| compound | symmetry | expt. | theory | remark | formation enthalpy [eV/atom] |
|---|---|---|---|---|---|
| W3Co3SnGeSi2 | Pm | - | GGA-PBEsol | - | -0.04 |
| cubic HgTe | F-43m | formation enthalpy -33.9 kJ/mol (298 K) | WC | - | -0.11 |
| AlScY6N8 | C2/m | - | PET-OMat-S (machine-learned potential) | - | -1.63 |
| As2Sb2Se3Te3 | Cm | - | rev-vdW-DF2 | - | -0.10 |
| ZrHf2SiO8 | Pmm2 | - | LDA | - | -3.45 |
| Al5P2As2Sb | I-4m2 | - | PET-OMAD-S+D3(BJ) (machine-learned potential) | - | -0.33 |
| GaHgSSe | R3m | - | LDA | - | -0.22 |
| Pb3Si | P-6m2 | - | GGA-PBEsol | - | 0.31 |
| Al4Ga4N7P | Cm | - | PET-OMat-S (machine-learned potential) | - | -0.80 |
| TaHfPb2O6 | Fm-3m | - | revTPSS | doubtful: it includes the strain energy of another functional's geometry | -2.31 |
| ZrRbCsF6 | P3m1 | - | GGA-PBEsol | - | -3.43 |
| TiSi2C3 | P3m1 | - | GGA-PBE | doubtful: it includes the strain energy of another functional's geometry | -0.17 |